| formula | theory | remark | result |
|---|---|---|---|
| monoclinic TaSe3(10-1) covered by tetragonal NbAs(101) | r2SCAN+rVV10 | - | work of separation 1.44 J/m²; shortest distance across 2.56 Å; contact potential -0.77 eV |
| Pm-3n Nb3Ge(111) on R3m InSe(0001) | r2SCAN+rVV10 with HSE06 band edges | this method failed a lab check: a barrier's change between two metals on one substrate | electron barrier 0.77 eV; hole barrier 0.36 eV |
| InGaAs (In fraction 0.4375)/GaAsSb (Sb fraction 0.4375) heterojunction on a (110) InP substrate | HSE06+SOC | - | electron barrier from the first layer into the second 0.392 eV; hole barrier from the first layer into the second -0.341 eV; theoretical first layer's gap 0.601 eV; theoretical second layer's gap 0.653 eV |
| Pm-3m ScPt3(111) on R-3m YOF(0001) | r2SCAN+rVV10 | this method failed a lab check: work of separation | work of separation 0.80 J/m² |
| Ge/Hg0.3125Zn0.6875S on GaAs(110) | HSE06+SOC | this method failed a lab check: barrier for electrons | electron barrier from the first layer into the second -0.419 eV |
| tetragonal VNi3(001)/tetragonal WO3(001) stack | r2SCAN+rVV10 with HSE06 band edges | this method failed a lab check: a barrier's change between two metals on one substrate | electron barrier -0.48 eV; hole barrier 2.15 eV |
| trigonal MgBe2N2(10-11) covered by monoclinic NbAs2(001) | r2SCAN+rVV10 | this method failed a lab check: work of separation | work of separation 1.06 J/m² |
| largely disordered Be3Nb on amorphous ZrO2 | DFT-r2SCAN | a learned potential made the glass; this method failed its lab check | effective work function 3.708 eV |
| Ni(111) on Sc2O3(110) (bixbyite structure) | r2SCAN+rVV10 with HSE06 band edges | - | electron barrier 2.37 eV |
| NbIr/Ge(100) Schottky contact | r2SCAN with HSE06 band edges | this method failed its lab check | electron barrier 0.46 eV; hole barrier 0.19 eV |
| orthorhombic InI(010) covered by B1 CdO(100) | r2SCAN+rVV10 | - | work of separation 0.63 J/m²; shortest distance across 2.60 Å; interface dipole -0.35 eV |
| Be on AlN(10-10) | r2SCAN with HSE06 band edges | this method failed its lab check | electron barrier 2.83 eV; hole barrier 2.78 eV |
| Pnnm CuSe2(010) on P4/mmm MnPt(110) | r2SCAN+rVV10 | - | work of separation 2.02 J/m²; shortest distance across 2.45 Å; contact potential 0.58 eV |
| rhombohedral B6As(01-12)/cubic PbTiO3(110) | r2SCAN+rVV10 with HSE06 band edges | - | valence offset (film less substrate) 1.25 eV; conduction offset (film less substrate) 1.93 eV |
| MAX-phase Zr2InN(0001)/cubic ZnSe2(110) stack | r2SCAN+rVV10 with HSE06 band edges | this method failed a lab check: a barrier's change between two metals on one substrate | electron barrier 0.60 eV; hole barrier 1.05 eV |
| rhombohedral NiTiO3(0001) covered by SiO2(101) (P41212) | r2SCAN+rVV10 | - | work of separation 1.91 J/m²; shortest distance across 1.65 Å; interface dipole 3.54 eV |
| GaAs/InAlP (In fraction 0.3125) heterojunction on a (110) GaAs substrate | HSE06+SOC | - | electron barrier from the first layer into the second 0.050 eV; hole barrier from the first layer into the second 0.817 eV; theoretical first layer's gap 1.304 eV; theoretical second layer's gap 2.172 eV |
| trigonal BaMg2P2(10-11) covered by hexagonal InN(11-20) | r2SCAN+rVV10 | - | work of separation 1.39 J/m²; shortest distance across 2.00 Å; interface dipole 1.57 eV |
| Al0.3125Ga0.6875As/GaAs0.875Sb0.125 on GaAs(110) | HSE06+SOC | - | electron barrier from the first layer into the second -0.240 eV; hole barrier from the first layer into the second -0.406 eV; theoretical first layer's gap 1.719 eV; theoretical second layer's gap 1.073 eV |
| KNb0.25Sb0.75O3/KNbO3 heterojunction on a (001) PrScO3 substrate | a dielectric-dependent hybrid+SOC | - | hole barrier from the first layer into the second -0.318 eV; theoretical first layer's gap 2.754 eV; theoretical second layer's gap 2.821 eV |
| hexagonal Ru(10-10) covered by tetragonal LaOCl(001) | r2SCAN+rVV10 | an idealized interface; this method failed its lab check | inverse interface capacitance with relaxed ions -0.6 m²/F; added equivalent oxide thickness with relaxed ions -0.2 Å |
| a-SiO2/largely crystalline HfO2 with a layer of (Mg,Zr)O_x, Mg:Zr = 75:25 | r2SCAN with HSE06's opening | a learned potential made the glass | theoretical slab gap 4.912 eV |
| P63/mmc Hf2S(0001) on Pnma Li3PO4(100) | r2SCAN+rVV10 with HSE06 band edges | this method failed a lab check: a barrier's change between two metals on one substrate | electron barrier 2.60 eV; hole barrier 5.37 eV |
| ErBi/AlN(0001) Schottky contact | r2SCAN with HSE06 band edges | this method failed its lab check; 4f levels left out | electron barrier 2.21 eV; hole barrier 3.40 eV |
| BaSnO3/La0.5Bi0.5ScO3 heterojunction on a (001) BaSnO3 substrate | a dielectric-dependent hybrid+SOC | - | hole barrier from the first layer into the second -1.419 eV; theoretical first layer's gap 3.031 eV; theoretical second layer's gap 3.858 eV |
| KNbO3/BaTiO3 heterojunction on a (001) KTaO3 substrate | a dielectric-dependent hybrid+SOC | - | hole barrier from the first layer into the second -0.056 eV; theoretical first layer's gap 2.902 eV; theoretical second layer's gap 3.197 eV |
| trigonal Mg4Ta2O9(0001) covered by trigonal TiS2(0001) | r2SCAN+rVV10 | - | work of separation 0.44 J/m²; shortest distance across 2.69 Å; interface dipole 0.47 eV |
| P21/c NdPO4(001) on I41/amd LuVO4(100) | r2SCAN+rVV10 with HSE06 band edges | 4f levels left out | valence offset (film less substrate) -0.55 eV; conduction offset (film less substrate) 2.54 eV |
| WIr/ZnS(001) Schottky contact | DFT-r2SCAN | - | interface energy 1.75 J/m² |
| Ti2Ga3/AlGaSb2(110) Schottky contact | r2SCAN with HSE06 band edges | this method failed its lab check | electron barrier 0.48 eV; hole barrier 0.37 eV |
| tetragonal MoO2(001) covered by t-ZrO2(001) | r2SCAN+rVV10 | an idealized interface; this method failed its lab check | inverse interface capacitance with relaxed ions 2.1 m²/F; added equivalent oxide thickness with relaxed ions 0.7 Å |
| α-CaF2(110)/cubic LaAlO3(110) | r2SCAN+rVV10 with HSE06 band edges | - | valence offset (film less substrate) -2.85 eV; conduction offset (film less substrate) 1.78 eV |